First-principles data

Sn₃Se₂S (space group #164) | r²SCAN+rVV10 | absorption cross section per unit volume of a small sphere in water from 400 to 700 nm 8.2 μm²/μm³ | absorption cross section per unit volume of a small sphere in water from 700 to 1350 nm 2.3 μm²/μm³
Ta₅Ga₄ (space group #193) | r2SCAN | absorption cross section per unit volume of a small sphere in water from 400 to 700 nm 13 μm²/μm³ | absorption cross section per unit volume of a small sphere in water from 700 to 1350 nm 4.1 μm²/μm³
CaLa3In4 (space group P4/mmm) | r2SCAN | absorption cross section per unit volume of a small sphere in water from 400 to 700 nm 18 μm²/μm³ | absorption cross section per unit volume of a small sphere in water from 700 to 1350 nm 4.7 μm²/μm³
Ti₄Mo₃Ir (space group #47) | r2SCAN | absorption cross section per unit volume of a small sphere in water from 400 to 700 nm 12 μm²/μm³ | absorption cross section per unit volume of a small sphere in water from 700 to 1350 nm 4.6 μm²/μm³
Ba₂Pt₃AgZn₄ (space group #115) | r2SCAN | absorption cross section per unit volume of a small sphere in water from 400 to 700 nm 22 μm²/μm³ | absorption cross section per unit volume of a small sphere in water from 700 to 1350 nm 5.3 μm²/μm³
AgAu₃Si (space group #38) | r2SCAN | absorption cross section per unit volume of a small sphere in water from 400 to 700 nm 19 μm²/μm³ | absorption cross section per unit volume of a small sphere in water from 700 to 1350 nm 3.6 μm²/μm³
Sc₅RhCu₄ (space group #123) | r2SCAN | absorption cross section per unit volume of a small sphere in water from 400 to 700 nm 25 μm²/μm³ | absorption cross section per unit volume of a small sphere in water from 700 to 1350 nm 8.2 μm²/μm³
LiLaPdGe2 (space group I-4m2) | r2SCAN | absorption cross section per unit volume of a small sphere in water from 400 to 700 nm 18 μm²/μm³ | absorption cross section per unit volume of a small sphere in water from 700 to 1350 nm 9.0 μm²/μm³